According to rev-vdW-DF2, the band of the antisymmetric deformation of CH3 bonded to Al and Hf (the higher in wavenumber of 2 such; one mode per cell) at the reacting site after the step O-H* + AlMe3 → O-AlMe2* + CH4 on hydroxylated monoclinic HfO2(-111), with 2.3 terminal OH and 2.3 bridging OH per nm² (1.3 nm² cell) (remark: not checked against measurements; the product may have lower forms) has an IR intensity per cell with the field normal to the surface of 0.0 km/mol.
According to PBEsol ΔSCF on r2SCAN+rVV10 geometries, an F atom (bonded to W; F-W 1.84 Å; one of 2 alike) of intact adsorbed WF6 on clean GaN(10-10) slab (adsorbate coverage of 1.01 per nm²) (remark: not checked against measurements; partly dissociated, with a bond stretched by over 18%; less sure, as electrons probably drifted into a level that the hole pulls down) has a ΔBE(F 1s) vs. F bonded to W in WF6(g) of -3.09 eV.
According to r2SCAN+rVV10, a C atom (in C6H18N3Zr; bonded to 3 H and N; one of 2 alike) of the adsorbed product of the step O-Zr(NEtMe)3* + NH3 → O-Zr(NH2)(NEtMe)2* + HNEtMe (earlier: Zr(NEtMe)4 binds at O-H and loses NEtMe as HNEtMe) on α-cristobalite SiO2(101) with 4.9 single silanols per nm² (coverage 0.61 per nm²) (remark: the product may have lower forms) has a distance from C to its nearest bonded H neighbour of 1.09 Å, a maximum bond distance r_max(C–H) of 1.10 Å, a bond length d(C-N) of 1.45 Å and a perpendicular height above the outermost heavy atom of the adsorbate-free substrate of 4.0 Å.
According to PBEsol (partly with r2SCAN force constants) + T-matrix and Boltzmann transport, Sn on In's site in ZnInGaO4 (R3m) (ordered model, charge +1, no free-carrier scattering, 1e20 defects/cm³) (remark: the same calculation in r2SCAN missed its lab check on dopants that give free carriers; the real, disordered material conducts heat much less well) has an average phonon-defect relaxation rate 1/τ at 3 THz, mass mismatch only of 0.27 ns⁻¹.
At the DFT (PBEsol) level, zinc-blende-type ZnO alloyed with La, with cation-site fractions of 12.5% La and 6.25% compensating vacancies (zero external stress, random alloy modelled by one Zn39La6O48 SQS) (remark: the same calculation in HSE06 missed its lab check) shows a computed band gap (counting any defect levels) of 1.23 eV.
According to r2SCAN ΔSCF on r2SCAN+rVV10 geometries, a C atom (bonded to H, 2 C and Ru, and to Mo of the surface) of intact adsorbed RuCp2 on clean Mo(110) surface (adsorbate coverage of 0.89 per nm²) (remark: its lab check passed, but had no case like this; partly dissociated, with a bond stretched by over 18%) has a C 1s core-level binding energy relative to E_F (calibrated against one experimental peak) of 284.35 eV.
At the rev-vdW-DF2 on r2SCAN+rVV10 geometries level, the reaction Ta-N + HCl → Ta-Cl + H-N of one molecule with one Ta-N bond in amorphous Ta3N5 (at one 2 Å bond picked for a low transition state, with the attacked Ta bonded to 5 N, and the leaving N to 3 Ta at angles of 113° and 137° to the bond) (remark: the same calculation in r2SCAN+rVV10 missed its lab check on reaction energies; a learned potential made the glass; other bonds change too; the search is unsure in glasses with a metal; the molecule splits at another bond first; the attacked bond doesn't fully break) shows a reaction energy relative to the gas-phase molecule and the pristine glass (negative = exothermic) of -0.06 eV.
According to ωB97M-V//r2SCAN+rVV10, the ligand transfer F* + B(CH3)3 → CH3* + BF(CH3)2, which hands CH3 to a top Al atom (originally bonded to 3 O and 3 F) on (0001) surface of fluorinated α-Al2O3, 15.3 F atoms/nm² (1.37 nm^2 surface supercell) (remark: not checked against measurements; a surface atom is also pulled from its site; the product has a lower form) has a ΔE_rxn (separated reactants → separated products) of 2.56 eV and an energy change on desorption of the gaseous product of 0.65 eV.
At the PBEsol on HSE06 geometries level, N(O)-Li(Ga) in β-Ga2O3 (No. 12) (charge 0, spin 1/2, on the O site with 3 Ga at a mean 1.91 Å and the Ga site with 6 O at a mean 2.00 Å, about C1 symmetry, nucleus: Ga with 4 O at 1.80 to 1.96 Å, 2.78 Å from the atom with the most spin) (remark: the isotropic part lacks core polarization) shows a Fermi contact term for ⁶⁹Ga of -10.3 MHz and a dipolar hyperfine coupling T(⁶⁹Ga) (A∥ = A_iso + 2T) of 1.27 MHz.
According to DFT (r2SCAN), B(Si)-B(C) in beta-SiC (3C polytype, charge 0, C3v symmetry) has a ⟨d(B–C)⟩ over 3 C neighbours of the defect B closest to C of 1.642 Å, a ⟨d(B–Si)⟩ over 3 Si neighbours of the defect B closest to Si of 1.921 Å and a net integrated spin magnetization of 0 μB.
At the DFT (r2SCAN) level, an O atom (bonded to 2 In and 1 Zn; to 1 In, 1 Ga and 1 Zn without the defect; 2.05 Å from the defect) at an O vacancy with one H 3.2 Å away (charge -1; as H on metal; the missing O was bonded to 1 In, 1 Ga and 1 Zn; the metals nearest to the vacant site are In at 1.7 Å, In at 2.0 Å, In at 2.3 Å, Zn at 2.3 Å and Zn at 3.7 Å) in amorphous In-Ga-Zn-O (In:Ga:Zn = 5:1:6) (remark: such values missed their lab check; a learned potential made the glass; the structure isn't a minimum in HSE06; metals trap two of the electrons, and in HSE06 such forms are almost never as stable as charge +1) shows an oxygen-17 quadrupolar coupling C_Q of 3.79 MHz and an electric field gradient asymmetry parameter of 0.84.
At the HISS level, an O vacancy with added Se near the interface of amorphous SiO2 on amorphous InGaZnO4 (1.3 Å into the amorphous InGaZnO4 from interface 1) (remark: one site in one model; a lower structure may be missing; the passivant doesn't stay bonded at the defect; includes a wider rearrangement of the stack; an unsure charge correction; not checked against measurements) shows a selenium binding energy (positive when bound, relative to the free atom) for E_F at the top of the valence band of amorphous InGaZnO4 of 9.94 eV and an E_b(Se) at E_F = midgap of a-InGaZnO4 (vs. free Se atom, E_b > 0 means bound) of 2.83 eV.
According to DFT (r2SCAN), an O atom (bonded to 2 Ga and 1 Zn; to 3 Ga and 1 Zn without the defect; 1.68 Å from the defect) at interstitial H (charge -1; as a hydroxyl; nearest metals Zn at 2.5 Å, Ga at 2.5 Å, Zn at 2.6 Å, Ga at 2.7 Å and Zn at 2.8 Å) in non-crystalline Ga-Zn oxide of metal composition Ga:Zn = 1:2 (remark: such values missed their lab check; a learned potential made the glass; it may ionize in a larger cell; metals trap two of the electrons, and in HSE06 such forms are almost never as stable as charge +1) has an oxygen-17 quadrupolar coupling C_Q of -3.11 MHz and an electric field gradient asymmetry parameter of 0.79.
At the DD-PBE0 on HSE06 geometries level, S(O)-Na(Zn) in wurtzite ZnO (No. 186) (charge 0, spin 1/2, about C3v symmetry, nucleus: O with 4 Zn at 1.96 to 1.98 Å, 3.21 Å from the atom with the most spin, mean of 3 alike) (remark: this charge is never the stable one; the sign means little, as η is near 1) shows a ¹⁷O NQCC of -0.53 MHz.
At the DFT (r2SCAN) level, an O atom (bonded to 3 Ga; 3.02 Å from the defect) at interstitial H (charge -1; as H on metal; nearest metals Ga at 1.5 Å, In at 2.3 Å, Ga at 2.3 Å, Ga at 3.5 Å and Ga at 3.5 Å) in amorphous In-Ga oxide (In:Ga = 1:5) (remark: such values missed their lab check; a learned potential made the glass; usually not the lowest form at this charge; includes a lasting rearrangement of the glass) shows an oxygen-17 quadrupolar coupling C_Q of 5.23 MHz and an electric field gradient asymmetry parameter of 0.49.
At the r2SCAN+rVV10 level, the reaction Si-C + CH3OH → Si-OCH3 + H-C of one molecule with one Si-C bond in amorphous SiOCN network in which 11% of the atoms are hydrogen (simulation cell Si40O40N18C10H14) (at one 1.88 Å bond picked as typical, with the attacked Si bonded to 2 O, 1 N and 1 C, and the leaving C to 2 H and 2 Si at angles of 106°, 106° and 129° to the bond, in the product) (remark: the glass is a bond-switching model) shows a separation between the Si under attack and the departing C of 3.40 Å, a distance of the molecule's oxygen atom from the attacked silicon atom of 1.62 Å, an interatomic distance between the reacting molecule's O and the migrating H of 2.10 Å and a C(leaving)–H(transferred) distance of 1.08 Å.
According to ωB97M-V/C-PCM//B3LYP-D4, the aqueous cleavage of the Si-O bond of Si(OH)2F-OSiH3 (a cluster model of SiO2) by H3PO4 (6 further explicit waters, etchant at 1 mol/L, associative path) (remark: this method missed its lab check; the change with temperature is unreliable) has a log₁₀(k_TST/s⁻¹) per bond (80 °C, [etchant] = 1 M) of 0.4 and a log₁₀(k_TST/s⁻¹) per bond (160 °C, [etchant] = 1 M) of 0.6.
At the B3LYP-D4/C-PCM with no outer waters level, [In(C2HO4)(H2O)5]²⁺(aq) (octahedral, singlet, ligand bound by 1 carboxyl O, protonated at carboxyl O; ligand, in any protonation state: oxalate) shows a bond distance d(O–H) for the H with the most positive atomic charge of 0.974 Å, a ZPVE of 426.4 kJ/mol and a coordination number of indium of 6.
According to r2SCAN on HSE06 geometries, Ti(Zr)-Ca(Zr) in monoclinic ZrO2 (No. 14) (charge -1, spin 1/2, about C1 symmetry, nucleus: O with 3 Zr at 2.16 to 2.20 Å and 1 O at 2.17 Å, with the most spin) (remark: this charge is never the stable one; in a test radical the isotropic part was over 25% off the all-electron value) has a ¹⁷O isotropic hyperfine coupling constant of -96.3 MHz and an anisotropic ¹⁷O hyperfine coupling constant b (A∥ = a + 2b) of -89.2 MHz.
At the PBEsol ΔSCF on r2SCAN+rVV10 geometries level, a Cl atom (in ClH2Si; bonded to Si; accepting an H bond from N) of the adsorbed product of the step N-H* + SiH2Cl2 → N-SiH2Cl* + HCl on Si(100)-2×1 surface saturated with H–Si–Si–NH2 dimers, all oriented the same way within a row (adsorbate coverage of 0.85 per nm²) (remark: its lab check passed, but had no case like this; the product may have lower forms) shows a binding energy E_b of the chlorine 2p3/2 level with respect to the vacuum level of the surface without adsorbates (calibrated to one measured line) of 204.16 eV.
According to r2SCAN+rVV10, polar o-ZrO2 with 6.25% of the cations replaced by La and 1.56% of the O sites left vacant as compensation ((111) film, +2% biaxial strain, one Zr30La2O63 SQS, lowest-barrier unconstrained switching path found, 32 f.u.) has a volume per cation site at the transition state of 35.09 Å^3 and a computed band gap (at the transition state) of 3.79 eV.
According to transition-state theory on PBEsol with r2SCAN+rVV10's prefactor, one Ag adatom on the W(110) surface biaxially compressed by 1.5% (remark: not checked against measurements) has a surface-diffusion hop rate per path, lowest-barrier direction, 25 °C of 1.5e+08 s⁻¹, a surface-diffusion hop rate per path, lowest-barrier direction, 100 °C of 7.8e+08 s⁻¹, a surface-diffusion hop rate per path, lowest-barrier direction, 250 °C of 5.2e+09 s⁻¹ and a surface-diffusion hop rate per path, lowest-barrier direction, 400 °C of 1.5e+10 s⁻¹.
According to rev-vdW-DF2 with HSE06 band edges, Li(Ge) in Ge4Se3S (No. 2) (ordered alloy, Wyckoff site 2i with 1 S and 2 Se neighbors at an average distance of 2.53 Å, chemical potentials of the pure elements) (remark: not checked against measurements) has a defect formation enthalpy with the Fermi energy at midgap of -1.42 eV and a ground-state defect charge for E_F − E_V = E_g/2 of -1 e.
According to DFT (r2SCAN), Ca(Al)-B(Al) in wurtzite AlN (charge 0, Cs symmetry, local vibrational mode: the 2nd highest of 2) (remark: may lie within the host's longitudinal optical band) has a KE(defect B)/KE(mode) of 0.49, a mode kinetic energy fraction on N at 1.55 Å from the defect B atom (higher value of 2 such neighbors) of 0.09, a fractional contribution to the mode's kinetic energy from the smaller contributor of 2 nitrogen atoms 1.55 Å from the defect's boron of 0.09, a fraction of the mode's kinetic energy on one N atom 1.44 Å from the defect B atom of 0.06 and a tilt of the defect B atom's oscillation direction away from the c-axis of 90 °.
According to ωB97M-V/SMD//B3LYP-D4, the hydrolysis of the Ge-Ge bond in Ge(OH)2F-GeH3 (a cluster model of germanium) in aqueous solution (3 additional explicit water molecules, pure water, associative mechanism) (remark: this method missed its lab check) has a ΔG_RC relative to isolated reactants (T = 25 °C) of 18.0 kJ/mol, a relative Gibbs free energy of TS1 (Ge-O bond forming and 2 H transfers, 25 °C, separated reactants set to zero) of 63.9 kJ/mol, a ΔG of the first intermediate (adduct) vs. separated reactants at 25 °C of 58.7 kJ/mol, a ΔG‡ of TS2 (Ge–Ge scission, 25 °C) measured from the separated reactants of 163.6 kJ/mol and a G_rel of intermediate 2 after bond scission and attachment of a new group to the center (25 °C, reference: separated reactants) of 159.0 kJ/mol.
According to DD-PBE0, a-InGaZnO (In:Ga:Zn = 3:1:1) with one O atom replaced by N (on O site, pre-defect bond distances to Zn/In/In = 1.92/2.06/2.08 Å, E_C − E_F = 0, w.r.t. ½N2 and ½O2) (remark: a learned potential made the glass; not checked against measurements, and a related check on crystals missed; one site in one model; includes a lasting rearrangement of the glass) has a formation energy in charge state +1 of 5.23 eV.
At the DFT (r2SCAN) level, manganese-doped wurtzite ZnO (4.17% of cation sites) (zero external stress, random alloy modelled by one Zn46Mn2O48 SQS) (remark: the same calculation in r2SCAN+rVV10 missed its lab check; the gap is narrow, which makes responses unsure) shows a high-frequency relative permittivity ε_∞ perpendicular to c of 4.56 and an ε∞ (E ∥ c) of 4.60.
At the r2SCAN+rVV10 level, the band of the antisymmetric C-H stretch of CH3 bonded to Pt (6 modes per cell) at the reacting site after the step Pt(MeCp)Me3 → C9H15Pt* + H* (Pt(MeCp)Me3 dissociates at a C-H bond of the ring's methyl) on clean Ru(0001) surface (supercell cross-section 1.0 nm²) (remark: such values missed their lab check in r2SCAN+rVV10; the product may have lower forms) shows a harmonic wave number of the lowest-energy mode in the band of 3102 1/cm and a max. harmonic freq. in the band of 3122 1/cm.
At the DFT (r2SCAN) level, Pd hopping between interstitial positions in Ta4N3 (No. 139) (vacancy-ordered rock-salt structure) shows a Bader charge on Pd in the most stable configuration of -1.28 e, a magnetic moment of Pd in the lowest-energy state of 0 μB, a relaxation volume Ω_rel of the lowest-energy state of 16.2 Å^3, a shortest Pd-Ta distance in the lowest-energy state of 2.39 Å and a shortest Pd-N distance in the lowest-energy state of 3.07 Å.
According to DFT (r2SCAN), Ti diffusion along the coincidence interface of Ru(0001) with Si-terminated 3C-SiC(111) (4:3 lattice match, 30° rotation, strains of 1.4% and 1.4% in SiC) (remark: this method missed its lab check; an idealized interface) has a ΔE for moving the solute from its most stable bulk Ru site to the segregation site (negative = downhill) of -0.95 eV.
According to RPBE, Pt2Si (I4/mmm) (in tension along [001], other stresses relaxed) (remark: past the first instability in r2SCAN) has a true tensile stress at 17.5% strain of 21.4 GPa, a true tensile stress at 20% strain of 23.5 GPa, a true tensile stress at 22.5% strain of 25.3 GPa, a true tensile stress at 25% strain of 27.1 GPa, a true tensile stress at 27.5% strain of 28.4 GPa and a true tensile stress at 30% strain of 29.2 GPa.
According to ωB97X-D3(BJ), gaseous AlMe2(iPr-amd)⁺ (doublet, cation of: (N,N'-diisopropylacetamidinato)dimethylaluminium) has a vibrational zero-point energy of 8.635 eV.